ωB97X-D3(BJ) predicts that gaseous Ba(OH)⁻ (singlet, anion of: hydroxobarium) has a Hirshfeld atomic charge of Ba of -0.52 e and a Hirshfeld charge of the hydroxo ligand of -0.48 e. ωB97X-D3(BJ) gives gaseous BaS (name: barium monosulfide) a Hirshfeld atomic charge of Ba of 0.78 e and a Hirshfeld atomic charge of S of -0.78 e.